PbSi (P6_3mc, No. 186), same cell size and shape as SiIn; DFT (PBE); mean nearest-neighbour distance 2.608 angstrom; mean distance between the lead site and the 4 closest atoms 2.630 angstrom
CHf4N (P2/c, No. 13), same cell size and shape as Ti4CN; DFT (PBE); mean nearest-neighbour distance 2.094 angstrom; mean distance between the hafnium site and the 3 closest atoms 2.120 angstrom
Se3TeTi2 (P3m1, No. 156), same cell size and shape as Mo2Se3Te; rev-vdW-DF2; mean nearest-neighbour distance 2.573 angstrom; mean distance between the titanium site and the 6 closest atoms 2.599 angstrom
wurtzite BeO, +3.6% biaxial (0001) strain at constant perpendicular cell length; DFT (PBE); mean nearest-neighbour distance 1.675 angstrom; minimum first-shell distance around O 1.675 angstrom; d_max from O to its first coordination shell 1.707 angstrom
merenskyite (PdTe2), +3.38% [1-100]/[0001] shear strain; DFT (PBEsol); mean nearest-neighbour distance 2.684 angstrom; minimum first-shell distance around Te 2.684 angstrom; d_max from Te to its first coordination shell 2.703 angstrom
hafnium niobium nitride HfNbN2 (P3m1, No. 156), same cell size and shape as TiNbN2; DFT (PBE); mean nearest-neighbour distance 1.982 angstrom; mean distance between the hafnium site and the 4 closest atoms 2.025 angstrom
titanium oxide TiO2 (Pnma, No. 62), +0.75% [100]/[010] shear strain; DFT (PBEsol); mean nearest-neighbour distance 1.824 angstrom; minimum first-shell distance around Ti 1.770 angstrom; d_max from Ti to its first coordination shell 1.980 angstrom
molybdenum ruthenium nitride Mo7RuN8 (P-3m1, No. 164), -1.5% biaxial (0001) strain at constant perpendicular cell length; DFT (PBEsol); mean nearest-neighbour distance 2.118 angstrom; minimum first-shell distance around Ru 2.182 angstrom; d_max from Ru to its first coordination shell 2.182 angstrom